| compound | symmetry | theory | result |
|---|---|---|---|
| Be1 Li1 N1 | P2_1/c | DFT-HSE06 | a 4.508 Å; b 4.710 Å; lattice constant c 5.763 Å; density ρ 1.988 g cm⁻³; average nearest-neighbour interatomic distance 1.763 Å; angle β between the conventional lattice vectors a and c 125.1 deg |
| InAu2Bi | Pm | DFT-r2SCAN | a 4.108 Å; b 4.109 Å; lattice constant c 5.725 Å |